Calculated properties

PBEsol predicts that Si: silicon with 3 C and 2 N added, structure 7a8fad has a net change in energy since the start of -3.77 eV.

DFT (r2SCAN) gives HfO2: monoclinic HfO2 with 2 Al added, and 2 Hf and 1 O removed, structure 608c8e a net change in energy since the start of -0.63 eV.

PBEsol gives SiC: 4H-SiC with 2 N and 1 O added, and 1 C and 1 Si removed, in charge state −1, structure 0ed1e1 a net change in energy since the start of -4.08 eV.

PBEsol predicts that Al2O3: the α-Al2O3(0001) surface with 2 F and 2 H added, structure 480935 has a net change in energy since the start of 0.62 eV.

PBEsol gives GaN: GaN with 1 C and 1 Mg added, and 2 Ga and 1 N removed, in charge state −2, structure fcbf76 a net change in energy since the start of -0.40 eV.